the reaction Ru(EtCp)(dmpd)* → Ru(cyclo[C(CHCH3)CHCHCHCH])(dmpd)* + H* on Ru(0001) precovered with 7.5 NH per nm², 1.59 nm² cell, dmpd: 2,4-dimethylpentadienyl
functional: rev-vdW-DF2
C–H distance in the transition state, breaking bond: 1.65 Å
transition-state imaginary-mode wavenumber with immobile slab atoms, sign dropped: 932 1/cm
transition-state net Bader charge of the adsorbate: -0.27 e
zero-point energy correction to the forward activation energy: -0.18 eV

hydrogen transfer from adsorbed CHCHC to the Si-terminated TiSi(210) surface (b < c < a setting) to form adsorbed CCHC
functional: rev-vdW-DF2
C–H distance in the transition state, breaking bond: 1.63 Å
transition-state imaginary-mode wavenumber with immobile slab atoms, sign dropped: 1022 1/cm
transition-state net Bader charge of the adsorbate: -2.38 e
zero-point energy correction to the forward activation energy: -0.16 eV

CHCCHCC* → CCCHCC* + H* on Al/Ni-terminated NiAl(110)
functional: rev-vdW-DF2
C–H distance in the transition state, breaking bond: 1.62 Å
transition-state imaginary-mode wavenumber with immobile slab atoms, sign dropped: 811 1/cm
transition-state net Bader charge of the adsorbate: -2.27 e
zero-point energy correction to the forward activation energy: -0.15 eV

H elimination from adsorbed cyclo[CH$_2$CH$_2$CH$_2$CH$_2$CH$_2$CH$_2$] to adsorbed cyclo[CH$_2$CH$_2$CH$_2$CH$_2$CH$_2$CH] plus adsorbed H on the Si-terminated Mo$_3$Si(110) surface
functional: rev-vdW-DF2
remark: the barrier may be too low, as DFT didn't follow the whole path
C–H distance in the transition state, breaking bond: 2.29 Å
transition-state imaginary-mode wavenumber with immobile slab atoms, sign dropped: 266 1/cm
transition-state net Bader charge of the adsorbate: -0.82 e
zero-point energy correction to the forward activation energy: -0.15 eV